Formula, Symmetry, Case, Theory, Remark, Surface energy [J/m2]
Y2Pt6Si, R-3m, "(0001) surface, 11.5 Å film", PET-OMAD-S (machine-learned potential), -, 1.01
Na₄TlI₅, #71, "(010) facet, 9.9 Å film", PBEsol+D3, doubtful: it includes the strain energy of another functional's geometry, 0.22
Hf₂ZrTiN₄, #12, "(010) facet, 4.7 Å film", MACE-MPA-0 (machine-learned potential), -, 2.59
Sc₃SeS₂, #71, "(100) facet, 7.4 Å film", LDA, doubtful: it includes the strain energy of another functional's geometry, 1.25
Ta₄FeCo, #97, "(100) facet, 6.0 Å film", vdW-DF2, doubtful: it includes the strain energy of another functional's geometry, 2.39
FePd₈, #139, "(100) facet, 8.2 Å film", GGA-PBEsol, -, 2.07
NbRu₂NiAl₂, #38, "(010) facet, 8.4 Å film", LDA, doubtful: it includes the strain energy of another functional's geometry, 2.32
Ca₂CdBi₂, #36, "(010) facet, 17.5 Å film", HSE, -, 0.53
ScPdP, #62, "(001) facet, 11.2 Å film", r²SCAN, -, 1.88
NiSiP₂, #156, "(112̄0) facet, 6.9 Å film", GGA-PBEsol, -, 1.07
IrInO₄, #14, "(001) facet, 5.2 Å film", GGA-PBEsol, -, 1.38
Fe₂Pt₃Ni, #123, "(110) facet, 3.8 Å film", HSEsol, doubtful: it includes the strain energy of another functional's geometry, 2.24
NaAuI3, C2/m, "(010) surface, 8.1 Å film", r²SCAN, -, 0.08
SrCa2MgAu4, R-3m, "(10-10) surface, 5.7 Å film", r²SCAN, -, 0.71
TiNb, #221, "(110) facet, 18.2 Å film", GGA-PBEsol, -, 2.05
Sc5Se4S, Immm, "(010) surface, 8.0 Å film", HSE12s, doubtful: it includes the strain energy of another functional's geometry, 0.42
thallium arsenic selenide, #160, "(112̄0) facet, 14.7 Å film", r²SCAN, -, 0.24
Ca2PtAs2, C2/m, "(001) surface, 9.6 Å film", PET-OMat-S (machine-learned potential), -, 0.50
HgInPSe, #160, "(112̄0) facet, 8.4 Å film", HSE, -, 0.38
iron indium sulfide, #121, "(101) facet, 14.8 Å film", LDA, doubtful: it includes the strain energy of another functional's geometry, 0.68
CaLaPd₂As₂, #164, "(112̄0) facet, 6.4 Å film", GGA-PBEsol, -, 1.31
Mn₂Ge, #139, "(001) facet, 18.4 Å film", r²SCAN, doubtful: it includes the strain energy of another functional's geometry, 1.31
InGa₃PAs₃, #160, "(112̄0) facet, 10.1 Å film", AM05, doubtful: it includes the strain energy of another functional's geometry, 0.56
SrScAgTe₃, #11, "(100) facet, 16.2 Å film", HSE, -, 0.54